DFT results

| formula | functional | remark | log10 of the reverse rate constant in s⁻¹ at 300 °C, per site at unit coverages |
|---|---|---|---|
| reaction Mo(CH2CHCHCH2)* + O* → Mo(CH2CHCCH2)* + OH* on the Mo(110) surface | harmonic transition-state theory on RPBE//rev-vdW-DF2 | a bond is so stretched that an adsorbate may be little more than its pieces | 7.1 |